formula & space group & system & theory & remark & result \\
\hline
hexagonal As1 B2 Nb4 Sn1 & P-6m2 & - & DFT-HSE06 & doubtful: it includes the strain energy of another functional's geometry & formation energy -0.71 eV/atom \\
rhombohedral Cd2 Cu6 Mg2 Pd1 Pt1 & R3m & - & DFT-r2SCAN & - & density 8.880 g/cm³; mean distance to the nearest neighbour 2.609 Å; lattice constant a 4.892 Å; lattice constant c 25.88 Å; mean distance from Mg to its 16 nearest neighbours 2.978 Å; mean distance from Cd to its 16 nearest neighbours 2.979 Å \\
cubic Ni1 Sb1 Te1 & P213 & (001) face, thickness t = 9.4 Å & DFT (LDA) & doubtful: it includes the strain energy of another functional's geometry & surface energy 0.64 J/m2 \\
AlB2-type NbB2 & P6/mmm & - & r2SCAN+SOC & - & density of states within about 0.4 eV of the Fermi level 0.306 states/eV per atom \\
wurtzite-stannite CZSiS & - & arsenic replacing silicon, 1 of 4 replaced & DFT-PBEsol & doubtful: the moment doesn't fit the electron count, so bands are partly filled on this k-mesh & net spin moment of the cell 0.712 μB; largest spin moment on one atom 0.084 μB \\
α′-Ag3In & Pm-3m & (111) surface, 4.8 Å film & DFT-PBEsol & doubtful: the k-mesh, or the interpolation on it, may be too coarse & density of states within about 0.2 eV of the Fermi level 0.185 states/eV per atom \\
monoclinic Al5 Nb1 Ti4 & Cm & - & DFT-PBEsol & - & density of states within about 0.4 eV of the Fermi level 0.773 states/eV per atom \\
trigonal Cu2 La1 Ni2 Sc1 & P-3m1 & - & DFT-r2SCAN & - & density of states within about 0.4 eV of the Fermi level 0.615 states/eV per atom; energy of mixing from LaScCu4 and LaScNi4 in the P6/mmm structure -4.100 meV/atom \\
Ca4O3F2 & C2/m & (110) surface, 12.6 Å film & DFT-PBEsol & - & ionization energy 4.01 eV \\
CsCl-type TiRu & - & - & MS2 & - & density of states within about 0.4 eV of the Fermi level 0.254 states/eV per atom \\
D019 MoIr3 & - & silver replacing iridium, 1 of 18 replaced & DFT (LDA) & - & density of states within about 0.4 eV of the Fermi level 0.678 states/eV per atom \\
orthorhombic indium(II) sulfide (InS) & Pnnm & mercury replacing indium, 1 of 16 replaced & DFT-HSE06 & doubtful: it includes the strain energy of another functional's geometry & substitution energy 2.24 eV \\
rhombohedral Ag1 Bi1 Sn1 & R-3m & (11-20) face, thickness t = 6.7 Å & DFT-HSE06 & doubtful & density of states within about 0.2 eV of the Fermi level 0.228 states/eV per atom \\
trigonal Hf1 Pt2 S1 Se5 & P3m1 & phosphorus replacing selenium (site 5 of 5), 1 of 20 replaced & DFT (LDA) & doubtful: it includes the strain energy of another functional's geometry & substitution energy 1.37 eV \\
rhombohedral I2 Rb1 Tl1 & R3m & mercury replacing thallium, 1 of 7 replaced & DFT-PBEsol & - & net spin moment of the cell 1 μB; largest spin moment on one atom 0.392 μB \\
tetragonal Ba2 Bi2 Sn1 & P4/mbm & neutral missing barium atom, 30-atom supercell & DFT-HSE06 & - & density of states within about 0.4 eV of the Fermi level 0.379 states/eV per atom \\
monoclinic Ag3 S3 Te1 & P21/m & - & DFT-r2SCAN & - & lattice constant a 8.097 Å; lattice constant b 4.834 Å; lattice constant c 8.428 Å \\
trigonal Mg1 O6 Sc2 Sn1 & P-3m1 & (10-10) face, thickness t = 11.6 Å & r2SCAN+D3(BJ)-ATM & - & ionization energy 5.33 eV \\
CoAl2Si2 & C2/m & - & HISS & - & density of states within about 0.2 eV of the Fermi level 0.218 states/eV per atom \\
tetragonal Mn1 Pd4 Ti3 & P4/mmm & neutral missing titanium atom (14-fold site), 32-atom supercell & DFT-PBEsol & - & mean outward shift of the defect site's first shell of neighbours -0.053 Å; largest shift of a host atom 0.289 Å \\
monoclinic In2 Ni2 Sr1 & C2/m & - & HISS & - & calculated band gap 0.00 eV \\
monoclinic Al7 Co2 Fe2 & C2/m & - & PET-OMat-S (machine-learned potential) & - & formation energy -0.39 eV/atom \\
trigonal Hg5 S3 Se3 Zn1 & P3m1 & iodine replacing selenium (site 1 of 3), 1 of 9 replaced & GAM & - & calculated gap between filled and empty levels 0.000 eV \\
tetragonal Al2 Fe1 Rh1 & P4/mmm & - & BEEF-vdW & - & calculated band gap 0.00 eV \\
orthorhombic N2 Ta1 Zr3 & Cmcm & (100) face, thickness t = 11.4 Å & DFT-HSE06 & doubtful: it includes the strain energy of another functional's geometry & surface energy 2.42 J/m2 \\
orthorhombic ordered W0.5Mo0.5Se0.5Te1.5 & Pmn21 & ultrathin sheet, 1 ML & HSEsol & doubtful & electron affinity 3.88 eV \\
Zr3CoGe2 & Pnma & (100) surface, 10.6 Å film & HSEsol & doubtful: it includes the strain energy of another functional's geometry & surface energy 1.91 J/m2 \\
double perovskite Ba2CdTeO6 & - & neutral cadmium antisite on the barium site, 30-atom supercell & DFT-r2SCAN & doubtful: the cell's symmetry or starting geometry may have kept it from a lower structure & mean outward shift of the defect site's first shell of neighbours -0.039 Å; largest shift of a host atom 0.062 Å \\
orthorhombic Ga5 In1 P6 & Pmm2 & aluminum replacing gallium (site 1 of 3), doped with 10% aluminum & DD-PBE0+SOC & - & calculated widest gap near the Fermi level 2.001 eV; calculated gap between filled and empty levels 2.001 eV \\
Sr2CoPtO6 & I4/m & (100) surface, 10.5 Å film & DFT-r2SCAN & - & calculated band gap 0.00 eV \\
MgB7 & C2/m & Sr substituting for Mg (2-fold site), 1 in 8 & DFT-HSE06 & - & substitution energy -0.85 eV \\
orthorhombic Na2 Pt1 S2 & Immm & (100) face, thickness t = 10.6 Å & DFT (LDA) & doubtful & work function 4.53 eV \\